Simulation summary

formula; space group; system; method; remark; formation energy [eV]
β-ditantalum nitride; -; neutral Vac_N defect (site 1 of 2), 27-atom supercell, N-rich conditions; DFT-PBEsol; -; 3.57
cubic P4 Pa3; I-43d; neutral Vac_P defect, 28-atom supercell, Pa-rich conditions; DFT-PBEsol; -; 0.92
cubic TlAt (thallium astatide); Fm-3m; neutral Tl_At defect, 32-atom supercell, Tl-rich conditions; DFT-PBEsol; doubtful: the cell's symmetry or starting geometry may have kept it from a lower structure; 1.73
cubic Cr4 Sc1 W1; F-43m; neutral Vac_Cr defect, 24-atom supercell, referenced to the pure elements; DFT-r2SCAN; -; 3.05
triclinic Ge2 S9 Se1 Sn8; P1; neutral Se_S defect (site 2 of 9), 40-atom supercell, referenced to the pure elements; DFT-PBEsol; -; 0.10
orthorhombic YPdAl; -; neutral Al_i defect, 24-atom supercell, referenced to the pure elements; optB88-vdW; doubtful: it includes the strain energy of another functional's geometry; 2.04
trigonal Hf1 Pd4 Se5 Te5; P3m1; neutral Vac_Se defect (site 1 of 5), 45-atom supercell, referenced to the pure elements; DFT-HSE06; doubtful: it includes the strain energy of another functional's geometry; 0.41
TiP2S6; R3; neutral S vacancy (site 1 of 2), 36-atom cell, from the pure elements; MACE-MPA-0 (machine-learned potential); doubtful: it includes the strain energy of another functional's geometry; 0.99
orthorhombic Si3 Ti2 V1; Amm2; neutral Si_Ti defect (site 1 of 2), 36-atom supercell, referenced to the pure elements; DFT-HSE06; doubtful: it includes the strain energy of another functional's geometry; 0.87
Zr2FeNi9; P4/mmm; neutral Ni vacancy (site 1 of 4), 48-atom cell, from the pure elements; DFT-r2SCAN; -; 1.94
Ta2MoAlN2; P4/nmm; neutral Mo-on-Ta antisite (site 1 of 2), 48-atom cell, from the pure elements; MS1; doubtful: it includes the strain energy of another functional's geometry; 1.55
monoclinic Au9 Ti1; C2/m; neutral Ti_Au defect (site 2 of 5), 30-atom supercell, Au-rich conditions; DFT-r2SCAN; -; 0.01
TaNb2N3; P-3m1; neutral Ta vacancy, 48-atom cell, from the pure elements; r2SCAN+SOC; doubtful: it includes the strain energy of another functional's geometry; 1.64
tetragonal Ca1 Cu2 Zr1; P4/mmm; neutral Vac_Cu defect, 32-atom supercell, referenced to the pure elements; DFT-PBEsol; -; 0.95
tetragonal ordered Ta0.5Nb0.5O2; I4_1; neutral Vac_O defect (site 2 of 4), 24-atom supercell, referenced to the pure elements; DFT-HSE06; -; 5.79
cubic Ca1 Cu4 In1; F-43m; neutral In_Cu defect, 24-atom supercell, referenced to the pure elements; PET-MAD-S 1.6 (machine-learned potential); -; 0.09